DFT results

With optB86b-vdW, we obtain for a 4-layer-thick MoS2 film with an AbA–CaC–AcA–CaC stacking pattern (site order: bottom to top, uppercase = anion) (remark: not checked against measurements) an in-plane lattice constant held at the single-layer value of 3.161 angstrom, an E_b per interface of 25.29 meV/Å², a Δφ (electrostatic potential in vacuum, above minus below) of 58.5 mV and an out-of-plane polarization P_2D (positive upward) of 0.518 pC/m.

With DFT-LDA, we obtain for a 5-layer stack of WSe2 in AbA CaC AbA BaB AbA stacking (site order: bottom to top, uppercase = anion) (remark: not checked against measurements) an in-plane lattice constant held at the single-layer value of 3.252 angstrom, a Δφ (electrostatic potential in vacuum, above minus below) of 1.0 mV and an out-of-plane polarization P_2D (positive upward) of 0.009 pC/m.

Calculations on a stack of α-In2Se3 (fourfold side up), α-In2Se3 (fourfold side down) and α-In2Se3 (fourfold side down) (bottom to top) in AcBbA BcCaB CaAbC stacking (sites lettered from the bottom, anions in capitals) with DFT-LDA (remark: not checked against measurements) yield an in-plane lattice constant held at the single-layer value of 3.982 angstrom.

With DFT-LDA, we obtain for a parallel bilayer of BN sliding from Ab Bc to Ab Ca stacking (at -2% biaxial strain, sites lettered from the bottom, anions in capitals) (remark: not checked against measurements) an in-plane lattice constant held at that of the equally strained single layer of 2.440 angstrom, a shift in the vacuum electrostatic potential step, Δ(V_above − V_below) of -271.2 mV, a switchable P_2D (half the absolute change in vertical dipole per area) of 1.201 pC/m, an interlayer sliding barrier of 4.22 meV per unit cell, a sliding barrier per area ΔE/A of 0.818 meV/Å² and a peak interlayer shear stress τ_max of 289 MPa.

Calculations on a stack of α-In2Se3-type Ga2Se3 (fourfold side up), α-In2Se3-type Ga2Se3 (fourfold side up) and α-In2Se3-type Ga2Se3 (fourfold side down) (bottom to top) in AcBbA BaCcB CaAbC stacking (site order: bottom to top, uppercase = anion) with optB86b-vdW (remark: not checked against measurements) yield an in-plane lattice constant held at the single-layer value of 3.800 angstrom.

Calculations on a 4-layer stack of MoSe2 in AbA BcB CaC AbA stacking (sites lettered from the bottom, anions in capitals) with r2SCAN+rVV10 yield an in-plane lattice constant held at the single-layer value of 3.302 angstrom, a Δφ (electrostatic potential in vacuum, above minus below) of -148.1 mV and an out-of-plane polarization P_2D (positive upward) of -1.311 pC/m.

With r2SCAN+rVV10, we obtain for a 5-layer stack of WS2 in AbA BaB CbC BaB AbA stacking (site order: bottom to top, uppercase = anion) an in-plane lattice constant held at the single-layer value of 3.173 angstrom.

Calculations on antiparallel bilayer SnSe2 sliding from AbC AcB to AbC BaC stacking (2 GPa out-of-plane compression, bottom-to-top site notation, anions capitalized) with DFT-LDA (remark: not checked against measurements) yield an in-plane lattice constant held at the single-layer value of 3.771 angstrom, a shift in the vacuum electrostatic potential step, Δ(V_above − V_below) of -106.2 mV, a switchable P_2D (half the absolute change in vertical dipole per area) of 0.470 pC/m, an interlayer sliding barrier of 55.77 meV per unit cell, a sliding barrier per area ΔE/A of 4.528 meV/Å² and a peak interlayer shear stress τ_max of 1046 MPa.

Calculations on a 0°-aligned InSe bilayer with one layer shifting laterally from AbbA BccB to AbbA CaaC registry (1 GPa out-of-plane compression, bottom-to-top site notation, anions capitalized) with rev-vdW-DF2 (remark: not checked against measurements) yield an in-plane lattice constant held at the single-layer value of 4.035 angstrom, a shift in the vacuum electrostatic potential step, Δ(V_above − V_below) of 23.9 mV, a switchable P_2D (half the absolute change in vertical dipole per area) of 0.106 pC/m, a 2D elastic stiffness constant C11 of the monolayer of 51.9 N/m and a 2D elastic stiffness constant C12 of the monolayer of 13.9 N/m.

With rev-vdW-DF2, we obtain for a MoS2(bottom)/WS2(middle)/MoS2(top) trilayer in AbA BaB AbA registry (registry given bottom first, anions in caps, strained to a shared lattice constant a) (remark: not checked against measurements) a lattice constant of 3.166 angstrom, an E_b per interface of 22.70 meV/Å², a Δφ (electrostatic potential in vacuum, above minus below) of 0.0 mV and an out-of-plane polarization P_2D (positive upward) of 0.000 pC/m.

Calculations on a 3-layer stack of MoSi2N4 in AbBcBbA BcCaCcB CaAbAaC stacking (sites lettered from the bottom, anions in capitals) with r2SCAN+rVV10 yield an in-plane lattice constant held at the single-layer value of 2.891 angstrom.

With r2SCAN+rVV10, we obtain for an antiparallel bilayer of GaS sliding from AbbA BaaB to AbbA CbbC stacking (site order: bottom to top, uppercase = anion) an in-plane lattice constant held at the single-layer value of 3.576 angstrom.

Calculations on an antiparallel bilayer of SnSe2 on GaSe sliding from AbbA BaC to AbbA CbA stacking (registry given bottom first, anions in caps, strained to a shared lattice constant a) with r2SCAN+rVV10 (remark: not checked against measurements) yield a lattice constant of 3.780 angstrom, an ε_biax(GaSe layer) of 0.79 %, an ε_biax(SnSe2 layer) of -0.92 %, a shift in the vacuum electrostatic potential step, Δ(V_above − V_below) of 13.6 mV, a switchable P_2D (half the absolute change in vertical dipole per area) of 0.060 pC/m and an interlayer binding energy (in AbbA CbA stacking) of 15.44 meV/Å².

With optB86b-vdW, we obtain for a 6-layer stack of H-MoTe2 in AbA BcB CaC AbA BcB CaC stacking (sites lettered from the bottom, anions in capitals) (remark: not checked against measurements) an in-plane lattice constant held at the single-layer value of 3.518 angstrom, an E_b per interface of 24.96 meV/Å², a Δφ (electrostatic potential in vacuum, above minus below) of -284.3 mV and an out-of-plane polarization P_2D (positive upward) of -2.517 pC/m.

With DFT-LDA, we obtain for antiparallel bilayer SnS2 sliding from AbC AcB to AbC BaC stacking (8 GPa out-of-plane compression, bottom-to-top site notation, anions capitalized) (remark: not checked against measurements) an in-plane lattice constant held at the single-layer value of 3.619 angstrom, a shift in the vacuum electrostatic potential step, Δ(V_above − V_below) of -224.5 mV, a switchable P_2D (half the absolute change in vertical dipole per area) of 0.994 pC/m, an interlayer sliding barrier of 96.27 meV per unit cell, a sliding barrier per area ΔE/A of 8.487 meV/Å² and a peak interlayer shear stress τ_max of 2013 MPa.

Calculations on a bilayer of WSSe (Se-W-S from the bottom) on WSSe (S-W-Se from the bottom) sliding from AbA BcB to AbA CaC stacking (sites lettered from the bottom, anions in capitals) with DFT-LDA (remark: not checked against measurements) yield an in-plane lattice constant held at the single-layer value of 3.191 angstrom, a shift in the vacuum electrostatic potential step, Δ(V_above − V_below) of 98.3 mV, a switchable P_2D (half the absolute change in vertical dipole per area) of 0.435 pC/m, an interlayer sliding barrier of 16.08 meV per unit cell, a sliding barrier per area ΔE/A of 1.824 meV/Å² and a peak interlayer shear stress τ_max of 506 MPa.